{"compound": "ordered Hf0.5Ti0.5Si2", "space_group": "Pmma", "system": "neutral H at an interstitial site, 48-atom supercell, elemental reference states", "method": "optB88-vdW", "remark": "doubtful: it includes the strain energy of another functional's geometry", "formation energy E_f [eV]": 1.17}
{"compound": "Zn2InPN4", "space_group": "Pmn21", "system": "Hg atom occupying an In lattice site, 1 in every 4 substituted", "method": "HSE06", "calculated largest energy gap near the Fermi level [eV]": 1.690, "calculated ε(lowest unoccupied) − ε(highest occupied) [eV]": 0.656, "total spin moment per cell [Bohr magnetons]": 1, "maximum local spin moment [Bohr magnetons]": 0.483}
{"compound": "Ca2Mg2Ag3Au5In4", "space_group": "Cm", "method": "mBEEF", "remark": "doubtful: it includes the strain energy of another functional's geometry", "formation energy referenced to the R-3m phases of CaMgAu4In2 and CaMgAg4In2 [meV per atom]": -26.96}
{"compound": "Mn2Fe2Co2SnSi", "space_group": "P-4m2", "method": "PBEsol+DMFT", "largest persistent d-electron local moment in the paramagnet [Bohr magnetons]": 2.351, "largest instantaneous d-shell moment m_inst [Bohr magnetons]": 2.603}
{"compound": "RuRh2Ga3", "space_group": "P-3m1", "system": "Au atom occupying a Ru lattice site, x_Au = 25%", "method": "HSE06", "density of states within about 0.4 eV of the Fermi energy [states/eV per atom]": 0.246}
{"compound": "VNi4Al", "space_group": "C2/m", "method": "optB88-vdW", "density of states within about 0.4 eV of the Fermi energy [states/eV per atom]": 0.837}
{"compound": "FeCoP4", "space_group": "P2/m", "method": "r2SCAN+rVV10", "density of states within about 0.4 eV of the Fermi energy [states/eV per atom]": 0.182, "spin polarization around the Fermi energy [%]": 26.95, "maximum local spin moment [Bohr magnetons]": 0.592}
{"compound": "ordered Ba0.5Sr0.5O2", "space_group": "Cmmm", "method": "SevenNet-l3i5+D3(BJ) (machine-learned potential)", "volume per atom [Å^3/atom]": 15.5}
{"compound": "Pt2Ga2Al", "space_group": "P-3m1", "system": "Si atom occupying a Ga lattice site, 1 in every 18 substituted", "method": "r2SCAN+SOC", "remark": "doubtful: it includes the strain energy of another functional's geometry", "substitution energy [eV]": 0.41}
{"compound": "Ca2MnI6", "system": "sheet", "method": "r2SCAN", "maximum local spin moment [Bohr magnetons]": 4.667}
{"compound": "LiBa3Nb2O9", "space_group": "P-3m1", "system": "neutral Ba vacancy (site 1 of 2), 45-atom cell, from the pure elements", "method": "r2SCAN", "formation energy E_f [eV]": 10.41}
{"compound": "(11-20)-oriented Co3PdNi surface", "space_group": "R3m", "system": "6.4 Å thick", "method": "HSE06", "calculated VBM–CBM gap [eV]": 0.00}